Calculated properties

At the DFT-r2SCAN level, tetragonal CdAs2 (space group I4_122) shows a D_calc of 5.71 g/cm3, an energy above the convex hull of competing phases of -31 meV/atom and a cohesive energy E_c of 2.42 eV per atom. In experiments on it, the density is 5.8 g/cm³ (tetragonal).

At the DFT-r2SCAN level, rhombohedral RbBe2(BO3)F2 (space group R32) shows a D_calc of 2.96 g/cm3, an energy above the convex hull of competing phases of -31 meV/atom and a cohesive energy E_c of 5.80 eV per atom.

At the DFT-r2SCAN level, LiAsF6 (space group R-3) shows a D_calc of 3.53 g/cm3, an energy above the convex hull of competing phases of -133 meV/atom and a cohesive energy E_c of 3.80 eV per atom.

At the r²SCAN+rVV10 level, rhombohedral CsIF6 (space group R-3) shows a D_calc of 4.34 g/cm3 and a cohesive energy E_c of 3.03 eV per atom.

At the DFT-r2SCAN level, cubic LiMgPtAs (space group F-43m) shows a D_calc of 8.20 g/cm3, an energy above the convex hull of competing phases of 198 meV/atom, a cohesive energy E_c of 3.59 eV per atom and a DOS at E_F of 0.13 per eV per atom.

At the DFT-r2SCAN level, tetragonal Ba2TlSn (space group P4/mmm) shows a D_calc of 6.44 g/cm3, an energy above the convex hull of competing phases of 103 meV/atom, a cohesive energy E_c of 2.95 eV per atom and a DOS at E_F of 0.63 per eV per atom.

At the DFT-PBE level, tetragonal Na5SnSb4 (space group P4/m) shows a D_calc of 4.53 g/cm3, an energy above the convex hull of competing phases of 42 meV/atom, a cohesive energy E_c of 2.23 eV per atom and a DOS at E_F of 0.41 per eV per atom.

According to DFT-r2SCAN, cubic ScRh3C (space group Pm-3m) has a D_calc of 9.01 g/cm3, an energy above the convex hull of competing phases of 75 meV/atom, a cohesive energy E_c of 6.14 eV per atom and a DOS at E_F of 0.09 per eV per atom.

According to DFT-r2SCAN, NdS (space group Fm-3m) has a D_calc of 6.15 g/cm3, an energy above the convex hull of competing phases of -92 meV/atom and a DOS at E_F of 0.45 per eV per atom. When it is measured, the density is 6.36 g/cm³ (cubic, theoretical density).

According to r²SCAN+rVV10, orthorhombic KF5 (space group Imm2) has a D_calc of 2.48 g/cm3, an energy above the convex hull of competing phases of 56 meV/atom and a cohesive energy E_c of 1.94 eV per atom.

At the DFT-r2SCAN level, Na2CoH5 (space group P4/mmm) shows a D_calc of 2.23 g/cm3, an energy above the convex hull of competing phases of 25 meV/atom and a cohesive energy E_c of 2.55 eV per atom.

According to r²SCAN+rVV10, tetragonal TlTe (space group I4/mcm) has a D_calc of 8.46 g/cm3, an energy above the convex hull of competing phases of -2 meV/atom, a cohesive energy E_c of 2.70 eV per atom and a DOS at E_F of 0.29 per eV per atom. Experiment gives it a density of 8.42 g/cm³ (tetragonal).

At the DFT-r2SCAN level, MgHfZr (space group P4/nmm) shows a D_calc of 7.20 g/cm3, a cohesive energy E_c of 4.59 eV per atom and a DOS at E_F of 0.889 per eV per atom.

At the DFT-r2SCAN level, cubic AgPo2 (space group Pa-3) shows a D_calc of 9.35 g/cm3, an energy above the convex hull of competing phases of 66 meV/atom, a cohesive energy E_c of 2.36 eV per atom and a DOS at E_F of 0.64 per eV per atom.

According to r²SCAN+rVV10, trigonal NaTi2NbS6 (space group P-31m) has a D_calc of 3.22 g/cm3, an energy above the convex hull of competing phases of 48 meV/atom, a cohesive energy E_c of 5.08 eV per atom and a DOS at E_F of 0.46 per eV per atom.

According to r²SCAN+rVV10, CaHgCl4 (space group Pc) has a D_calc of 4.19 g/cm3, an energy above the convex hull of competing phases of 38 meV/atom and a cohesive energy E_c of 3.16 eV per atom.